First-principles data

When thermal ALD of iridium films on Ir(111) from IrCl3, with H2O as the second reactant (doses: 10 Pa for 2 s then 100 Pa for 10 s, with 5 s purges) is calculated with a mean-field microkinetic model on optB88-vdW//rev-vdW-DF2 (worse than guessing on published processes) (remark: this model missed its lab check; unlimited, CVD-like growth from an endless supply of gas, with solid IrO2 favoured), the net Ir atom uptake per ALD cycle at 300 °C is 13 atoms/nm².